HSE06 + transition-state theory with a kT/h prefactor predicts that a near-interface Ge dangling bond backed by three Ge, GeO2 on Ge(111) (1.0 Å into the Ge from interface 1, total charge 0, reaction: Ge• + H2 → Ge-H + H) (remark: one path at one site in one model; the released atom ends up bonded, not free; may include a change elsewhere in the stack; not checked against measurements) has a log10(k_rev/s⁻¹) with zero-point energy correction at 125 °C of 2.2 and a log10(k_rev/s⁻¹) with zero-point energy correction at 400 °C of 6.8.
r2SCAN+rVV10 + transition-state theory with a kT/h prefactor gives a Si dangling bond (backed by two Si and one Ge, a centre of the Pb family) near the interface of SiO2 on fully strained Si0.5Ge0.5(001) (a_∥ = a_Si) (0.9 Å into the Si0.5Ge0.5 from interface 1, total charge 0, reaction: Si-F + H2O → Si-OH + HF) (remark: one path at one site in one model; not checked against measurements) a log10(k_rev/s⁻¹) with zero-point energy correction at 125 °C of 2.0 and a log10(k_rev/s⁻¹) with zero-point energy correction at 400 °C of 6.7.
r2SCAN+rVV10 + transition-state theory with a kT/h prefactor gives three-coordinated Si defect (2 × Si, 1 × O neighbors) near the interface of Si(001) with HfO2 (0.4 Å into the Si from interface 1, the upper (001) face of Si against HfO2, total charge 0, reaction: Si• + NH3 → Si-NH2 + H) (remark: one path at one site in one model; the bonds that change differ from those named; the released atom ends up bonded, not free; the products have a lower arrangement; not checked against measurements) a log10(k_rev/s⁻¹) with zero-point energy correction at 125 °C of 8.3 and a log10(k_rev/s⁻¹) with zero-point energy correction at 400 °C of 10.4.
HSE06 + transition-state theory with a kT/h prefactor gives a Si dangling bond backed by two Si and one O near the SiO2/Si0.75Ge0.25(001) interface, with the Si0.75Ge0.25 strained to Si (0.7 Å into the Si0.75Ge0.25 from interface 2, total charge 0, reaction: Si• + H2O → Si-OH + H) (remark: one path at one site in one model; the bonds that change differ from those named; the released atom ends up bonded, not free; an end point may not be fully relaxed; only one step of a longer route, starting from an intermediate; not checked against measurements) a log10(k_rev/s⁻¹) with zero-point energy correction at 125 °C of 1.1 and a log10(k_rev/s⁻¹) with zero-point energy correction at 400 °C of 6.2.
r2SCAN+rVV10 + transition-state theory with a kT/h prefactor gives a vacant O site near the interface between SiO2 and relaxed Si0.25Ge0.75(001) (0.1 Å into the Si0.25Ge0.75 from interface 1, total charge 0, reaction: Si-Si + H2 → Si-H + H-Si) (remark: one path at one site in one model; may include a change elsewhere in the stack; not checked against measurements) a log10(k_rev/s⁻¹) with zero-point energy correction at 125 °C of -11.0 and a log10(k_rev/s⁻¹) with zero-point energy correction at 400 °C of -1.0.
HSE06 + transition-state theory with a kT/h prefactor predicts that a threefold-coordinated Si atom with one dangling bond and three C neighbours, near the interface between SiO2 and 4H-SiC(11-20) (0.8 Å into the 4H-SiC from interface 1, total charge 0, reaction: Si-H + H′2 → Si-H′ + HH′) (remark: one path at one site in one model; an end point may not be fully relaxed; the products have a lower arrangement; this method missed its lab check) has a log10(k_rev/s⁻¹) with zero-point energy correction at 125 °C of -18.7 and a log10(k_rev/s⁻¹) with zero-point energy correction at 400 °C of -5.6.